Formula  Symmetry  System  Functional  Remark  Result
gaseous RuClBr3  -  name: tribromochlororuthenium  ωB97M-V without VV10//ωB97X-D3(BJ)  not checked against measurements  rotationally averaged electronic polarisability in the static limit 19.3 Å³
bare Si(001)-2×1 surface  -  reaction AsH3(g) → AsH2* + H* (dissociative adsorption; AsH2 goes to the Si atom and H to the P atom) at the two atoms of one dimer (bare Si and bare P), lateral cell area of 2.36 nm²  r2SCAN+rVV10  this method missed its lab check on barriers  ΔE_TS with reactants at infinite separation as reference 0.02 eV; reverse barrier height E_b,rev 1.65 eV
single gas-phase pair of neutral Rb and Hg atoms  -  lowest potential curve found, separated-atom asymptote set to zero  scalar-relativistic PBE0  not checked against measurements  interaction energy ΔE_int at 2.4 Å 2.285 eV; interaction energy ΔE_int at 2.6 Å 1.259 eV; interaction energy ΔE_int at 2.8 Å 0.659 eV; interaction energy ΔE_int at 3 Å 0.312 eV; interaction energy ΔE_int at 3.25 Å 0.082 eV; interaction energy ΔE_int at 3.5 Å -0.023 eV
cubic Al  Fm-3m  freestanding (111) thin film (t = 1.15 nm), [1-21] transport, 5 ML slab, 300 K  RPBE on rescaled r2SCAN geometries  not checked against measurements  Sharvin conductance per unit width 20.8 G₀/nm; area-normalized ballistic conductance 1.38 ×10¹⁵ S/m²; ballistic conductance per unit area relative to bulk 0.929; CRTA conductivity divided by the bulk value at identical τ 0.777
gas-phase reaction CoCp(chd) + H2 → CoH(chd) + CpH  -  chd: 1,3-cyclohexadiene  r2SCAN-D4//PBE0-D3(BJ)  not checked against measurements; the saddle lies below the separated products; the products need a change of spin; oxidative addition wasn't searched  Δ‡H (one step, 298 K, from separated reactants) 184.1 kJ/mol
gaseous Ti(NH2)3⁻  -  anion of: triamidotitanium  ωB97M-V//ωB97X-D3(BJ)  a ground state's spin is unsure; spin-contaminated; more diffuse functions might bind the anion more; the ion is at best metastable  ground-state multiplicity 1
Rh self-adatom on Rh(111) in the presence of 0.25 ML O  -  -  r2SCAN+rVV10  this method missed its lab check on metal adatoms; the slab's magnetism may be an artefact; the added element's arrangement is assumed  adsorption energy referenced to the isolated gas-phase atom (negative if bound) -4.083 eV
La-doped orthorhombic Pbcn HfO₂ with 12.5% of cation sites doped and charge-compensating O vacancies on 3.12% of O sites  -  relaxed lattice parameters and positions (zero stress), one Hf₂₈La₄O₆₂ SQS, no configurational averaging  DFT-r2SCAN  not checked against measurements  energy relative to the polar orthorhombic Pca2_1 phase 28.2 meV per formula unit
SiF₂(CH₃)₂(a) → SiF(CH₃)₂(a) + F(a) on the Mo(110) facet  -  -  harmonic transition-state theory on optB88-vdW//rev-vdW-DF2  the same calculation in rev-vdW-DF2 missed its lab check on barriers  log₁₀ of the forward rate constant k_f (s⁻¹) at 200 °C 4.3; log₁₀ of the forward rate constant k_f (s⁻¹) at 300 °C 5.3; log₁₀ of the forward rate constant k_f (s⁻¹) at 400 °C 6.1; log10 k_b (s⁻¹ per site, unit coverages) at 300 °C 2.2; common logarithm of the reaction probability per molecule striking the surface from the gas at 300 °C -6.1
N on Sb's site in free-standing monolayer antimonene (buckled honeycomb)  -  -  DFT-HSE06  such sites, shapes and spins missed their lab check  net spin polarization N_↑ − N_↓ in the -1 charge state 1 Bohr magnetons; nearest-neighbour N–Sb distance in charge state -1 2.14 Å; Bader (QTAIM) charge of the N atom, q = -1 -1.44 e
gas-phase dissociative ionization e⁻ + SiF2(NEtMe) → SiF2⁺ + NEtMe + 2 e⁻  -  -  B2GP-PLYP-D3(BJ)//ωB97X-D3(BJ)  not checked against measurements  0 K thermochemical limit for the reaction 12.72 eV
substitutional Fe on the Mo site in freestanding 2H-MoTe₂ monolayer  -  -  DFT-HSE06  a hybrid suits the metal reservoir poorly; a lower bound, as the guest's own compounds aren't counted; not checked against measurements  E_form of the neutral defect, Mo-rich, Fe reference: bcc bulk 2.19 eV; E_form of the neutral defect, Te-rich, Fe reference: bcc bulk 1.19 eV
the gas-phase dissociative ionization e⁻ + Rh(iPr-amd)(CO) → Rh(iPr-amd) + CO⁺ + 2 e⁻  -  iPr-amd: N,N'-diisopropylacetamidinato  r2SCAN-D4//ωB97X-D3(BJ)  not checked against measurements; a ground state's spin is unsure  0 K thermochemical limit for the reaction 16.64 eV
rutile SnO2  P42/mnm  interstitial Si, with the pure elements as reservoirs  rev-vdW-DF2 with HSE06 band edges  a lower state may be missing; an unsure finite-size correction; not checked against measurements  defect formation energy at mid-gap -4.00 eV; most stable charge state with the Fermi level at midgap 4 e
gas-phase reaction Ir(allyl)(chd) + NH3 → Ir(NH2)(chd) + propene  -  chd: 1,3-cyclohexadiene  transition-state theory on r2SCAN-D4//PBE0-D3(BJ)  not checked against measurements; the barrier from the reactants' complex may be much higher  log10 of the pseudo-first-order rate constant in s⁻¹ at 100 Pa of co-reactant and 200 °C -2.9; log10 of the pseudo-first-order rate constant in s⁻¹ at 100 Pa of co-reactant and 300 °C -2.0; log10 of the pseudo-first-order rate constant in s⁻¹ at 100 Pa of co-reactant and 400 °C -1.3
unsupported 4-cation-layer (100) slab cleaved from ferroelectric o-ZrO₂ (Pca21)  -  polar c axis, bare surfaces  LDA on r2SCAN+rVV10 geometries  not checked against measurements  energy of the uncleaved crystal above the bulk monoclinic phase (space group P21/c) 40.1 meV per cation
c-BN  -  substitutional O impurity at the N site (O_N), charge state +1  DFT-r2SCAN  -  distance of the oxygen atom from its nominal lattice position 0.00 Å
single gas-phase pair of neutral Fe and Hg atoms  -  lowest potential curve found, separated-atom asymptote set to zero  scalar-relativistic MP2  not checked against measurements  interaction energy ΔE_int at 0.35 Å 7475.4 eV; interaction energy ΔE_int at 0.8 Å 448.1 eV; interaction energy ΔE_int at 0.9 Å 273.3 eV; interaction energy ΔE_int at 1 Å 173.3 eV; interaction energy ΔE_int at 1.2 Å 74.08 eV; interaction energy ΔE_int at 1.3 Å 49.84 eV
rhombohedral ZnInGaO₄  R3m  substitutional Er impurity at the Zn site (Er_Zn), ordered structure, charge state +1, phonon-carrier scattering neglected, defect concentration 1×10²⁰ cm⁻³, directionally averaged  r2SCAN + T-matrix and Boltzmann transport  this method missed its lab check on dopants that give free carriers; the defect's scattering is probably a little low; the real, disordered material conducts heat much less well; probably a little high, from the phonon mesh  κ_L reduction at room temperature 26 %; increase in thermal resistivity at room temperature 15 m K/kW
gas-phase insertion pathway from SnCl₄ + SiCl₂ to Sn(SiCl₃)Cl₃  -  -  transition-state theory with Eckart tunneling on PBE0-D3(BJ)//ωB97X-D3(BJ)  the same calculation in ωB97M-V missed its lab check on rates; overstated, as the saddle lies below the reactants; may be far slower at low pressure  base-10 logarithm of the limiting high-pressure rate constant k_∞ in cm³ molecule⁻¹ s⁻¹ at 100 °C -12.1; base-10 logarithm of the limiting high-pressure rate constant k_∞ in cm³ molecule⁻¹ s⁻¹ at 200 °C -12.6; base-10 logarithm of the limiting high-pressure rate constant k_∞ in cm³ molecule⁻¹ s⁻¹ at 300 °C -13.0; base-10 logarithm of the limiting high-pressure rate constant k_∞ in cm³ molecule⁻¹ s⁻¹ at 400 °C -13.2
adlayer of SiH₃ on Si-terminated PtSi(011) (axes b < a < c)  -  lateral cell area: 1.58 nm²  r2SCAN+rVV10//rev-vdW-DF2  not checked against measurements; the surface itself rearranges; a forced packing, past saturation  adlayer formation energy per adsorbate at 10.8/nm², with gaseous SiH₄ and H₂ as reference states 0.13 eV
SiH₂N(C(CH₃)(NCH(CH₃)₂))(CH(CH₃)₂)(ads) on Si-term. CoSi₂(111)  -  -  rev-vdW-DF2  this method missed its lab check  formation energy relative to CH₄(g), NH₃(g), SiH₄(g) and H₂(g) 4.38 eV
am-In₂O₃  -  O atom (bonded to 4 In; 3.73 Å from the defect) at an O vacancy holding two H (charge 0; as two H on metals; the missing O was bonded to 4 In; nearest metals In at 2.0 Å, In at 2.2 Å, In at 2.3 Å, In at 2.6 Å and In at 3.7 Å)  LAK on r2SCAN geometries  such values missed their lab check; a learned potential made the glass  ¹⁷O quadrupole coupling constant (C_Q) -2.73 MHz
an isolated pair of neutral I and Hf atoms  -  lowest electronic state found, relative to the separate atoms  scalar-relativistic ωB97M-V  not checked against measurements; lacks spin-orbit coupling, which matters here  interaction energy ΔE_int at 1.1 Å 197.3 eV; interaction energy ΔE_int at 1.2 Å 131.9 eV; interaction energy ΔE_int at 1.3 Å 89.32 eV; interaction energy ΔE_int at 1.4 Å 60.89 eV; interaction energy ΔE_int at 1.5 Å 41.32 eV; interaction energy ΔE_int at 1.6 Å 27.48 eV
PCl3 adsorbed on Si(100)-(2×1), with one H on each dimer atom  -  coverage 0.85 per nm², intact  rev-vdW-DF2//r2SCAN+rVV10  not checked against measurements; at best metastable, as a reacted form is lower in r2SCAN+rVV10  adsorption energy (negative if bound) -0.32 eV
gas-phase dissociative electron attachment e⁻ + SnMeI3 → SnI3 + CH3⁻  -  -  B2GP-PLYP-D3(BJ)//ωB97X-D3(BJ)  not checked against measurements  0 K thermochemical limit for the reaction 2.59 eV
amorphous phase of In-Ga-Zn-O with 1:1:4 cation stoichiometry  -  Zn atom (bonded to 3 O and 1 H; to 4 O without the defect; 1.71 Å from the defect) at an O vacancy holding two H (charge 0; as two H on metals; the missing O was bonded to 1 Ga and 2 Zn; nearest metals Zn at 1.8 Å, Zn at 1.9 Å, Ga at 2.4 Å, Zn at 3.3 Å and Ga at 3.3 Å)  HSE06 on r2SCAN geometries  such values missed their lab check; a learned potential made the glass  ⁶⁷Zn NQCC (C_Q) -20.0 MHz
NO-covered Pt(111)  -  lateral cell area: 1.29 nm²  harmonic free energies on r2SCAN+rVV10//rev-vdW-DF2  rough, and ignores reactions  equilibrium adsorbate coverage at 200 °C, p(NO) = 10 Pa 9.3 per nm²; equilibrium adsorbate coverage at 300 °C, p(NO) = 10 Pa 4.7 per nm²; equilibrium adsorbate coverage at 400 °C, p(NO) = 10 Pa 4.7 per nm²
an adlayer of AlCl on W(110)  -  1.14 nm² cell  r2SCAN+rVV10//rev-vdW-DF2  not checked against measurements; at best metastable in rev-vdW-DF2; a forced packing, past saturation  coverage-averaged adsorption energy at 14.1/nm², per adsorbate, negative when stable -2.52 eV
4H-SiC  -  complex of a substitutional As impurity at the Si site and a missing C atom (As_Si–v_C), hexagonal Si site plus cubic (k) C site, M(q = 0) = 1 μ_B, M(q = -1) = 0 μ_B  DFT-r2SCAN  this method missed its lab check  E(0/-1) - E_VBM 2.03 eV; E_CBM - E(0/-1) 0.58 eV
reaction Ti(N(CH3)2)4* → Ti(N(CH3)2)3* + N(CH3)2* on Si-terminated C54-TiSi2(111) precovered with 17.6 Ti per nm²  -  lateral cell area: 1.82 nm²  harmonic transition-state theory on rev-vdW-DF2  this method missed its lab check on clean surfaces' barriers; the barrier may be too high, as the path starts above the reactants' lowest state; the program warned about an electronic state; may be too fast, as any rise to the separated fragments isn't counted  common logarithm of the reaction probability per molecule striking the surface from the gas at 300 °C 0.0
gas-phase reaction BCl2(OSiMe3) → BCl2 + OSiMe3  -  -  a collision-limit estimate on ωB97M-V//PBE0-D3(BJ)  not checked against measurements  common logarithm of an upper bound on the high-pressure-limit rate constant in s⁻¹ at 200 °C -50.5; common logarithm of an upper bound on the high-pressure-limit rate constant in s⁻¹ at 300 °C -38.2; common logarithm of an upper bound on the high-pressure-limit rate constant in s⁻¹ at 400 °C -29.6